We ran ωB97M-V//ωB97X-D3(BJ) on the gas-phase abstraction MoO2Cl2 + H → MoO2Cl + HCl (remark: this method missed its lab check on activation energies; a lower saddle may exist) and found that its activation enthalpy at 298 K (from separated reactants, doublet path) is 14.2 kJ/mol.
We ran ωB97M(2)//ωB97M-V on the gas-phase reaction Zr(OMe)3(OEt) → ZrH(OMe)3 + MeCHO (remark: not checked against measurements; the saddle lies below the separated products) and found that its activation enthalpy at 298 K (one step) is 202.6 kJ/mol.
When the gas-phase reaction Al(Me-amd)Cl2 → Al(CH3)Cl2 + CH3NCNCH3 (Me-amd: N,N'-dimethylacetamidinate) is calculated with ωB97M-V//PBE0-D3(BJ) in PySCF (remark: this method missed its lab check on main-group barriers; the saddle lies below the separated products; a bond opens before this saddle, over an unknown barrier), the activation enthalpy at 298 K (one step) is 257.2 kJ/mol.
We ran CCSD(T)//PBE0-D3(BJ) on the gas-phase reaction VOCl3 + HF → VOFCl2 + HCl (remark: not checked against measurements; the barrier from the reactants' complex may be much higher) and found that its activation enthalpy at 298 K (one step, from separated reactants) is 51.5 kJ/mol.
We ran PBE0-D3(BJ) on the gas-phase reaction AlH2(NHMe) → AlH3 + HN=CH2 (remark: not checked against measurements; the saddle lies below the separated products) and found that its activation enthalpy at 298 K (one step) is 156.8 kJ/mol and its activation entropy at 298 K and 1 bar (one step) is -6 J/(mol K).
We ran CCSD(T)//PBE0-D3(BJ) on the gas-phase reaction SnMe3(NEt2) → SnMe3(NHEt) + C2H4 (remark: not checked against measurements) and found that its activation enthalpy at 298 K (one step) is 250.2 kJ/mol.
We ran r2SCAN-D4//PBE0-D3(BJ) on the gas-phase reaction Al(OMe)3 + NH3 → Al(NH2)(OMe)2 + MeOH (remark: not checked against measurements; the saddle lies below the separated products; the reactants first form a complex; the barrier from the reactants' complex may be much higher) and found that its activation enthalpy at 298 K (one step, from separated reactants) is -42.5 kJ/mol.
We ran PBE0-D3(BJ) on the gas-phase reaction CH2CHCHCH2 → CH2CCCH2 + H2 (remark: the same calculation in ωB97M-V missed its lab check on main-group barriers) and found that its activation enthalpy at 298 K (one step) is 465.4 kJ/mol and its activation entropy at 298 K and 1 bar (one step) is 10 J/(mol K).
When the gas-phase reaction HfCpCl3 + C6H5OH → Hf(OC6H5)CpCl2 + HCl (second reactant: a molecular model of a phenolic hydroxyl; surface modeled: an oxidised carbon mask, or a resist) is calculated with ωB97M-V//ωB97X-D3(BJ) (remark: not checked against measurements), the activation enthalpy at 298 K (from separated reactants, singlet path) is 18.0 kJ/mol.
When the gas-phase addition reaction of MoO2Cl2 with SiH4 giving Mo(SiH3O)(OH)Cl2 is calculated with CCSD(T)//ωB97X-D3(BJ) (remark: not checked against measurements; its basis overbinds saddles with such heavy atoms, so the barrier is probably too low), the activation enthalpy at 298 K (from separated reactants, singlet path) is 164.7 kJ/mol.
When the gas-phase reaction GeH3(NHtBu) → GeH3(NH2) + Me2C=CH2 is calculated with PBE0-D3(BJ) (remark: not checked against measurements), the activation enthalpy at 298 K (one step) is 271.0 kJ/mol and the activation entropy at 298 K and 1 bar (one step) is 1 J/(mol K).
We ran ωB97M-V//PBE0-D3(BJ) on the gas-phase reaction LaH3 + NH3 → LaH2(NH2) + H2 (remark: not checked against measurements; the reactants first form a complex; the barrier from the reactants' complex may be much higher) and found that its activation enthalpy at 298 K (one step, from separated reactants) is -59.3 kJ/mol, its Gibbs energy of activation at 298 K and 1 bar (one step, from separated reactants) is -19 kJ/mol, its Gibbs energy of activation at 500 K and 1 bar (one step, from separated reactants) is 9 kJ/mol and its Gibbs energy of activation at 700 K and 1 bar (one step, from separated reactants) is 35 kJ/mol.
When the gas-phase ligand exchange NiCl2 + Si2H6 → NiHCl + SiH3SiH2Cl is calculated with PW6B95-D3(BJ)//ωB97X-D3(BJ) (remark: not checked against measurements; the saddle lies below the separated products), the activation enthalpy at 298 K (from separated reactants, triplet path) is 25.6 kJ/mol.
When the gas-phase reaction NbHF4 → NbF3 + HF is calculated with PBE0-D3(BJ) (remark: not checked against measurements; the products need a change of spin), the activation enthalpy at 298 K (one step) is 225.8 kJ/mol and the activation entropy at 298 K and 1 bar (one step) is 11 J/(mol K).
When the gas-phase reaction Al(OiPr)3 → AlH(OiPr)2 + Me2CO is calculated with CCSD(T)//PBE0-D3(BJ) (remark: not checked against measurements; the saddle lies below the separated products), the activation enthalpy at 298 K (one step) is 152.3 kJ/mol.
We ran PBE0-D3(BJ) on the gas-phase reaction GaH2(vinyl) → GaH + C2H4 (remark: not checked against measurements) and found that its activation enthalpy at 298 K (one step) is 245.4 kJ/mol and its activation entropy at 298 K and 1 bar (one step) is 7 J/(mol K).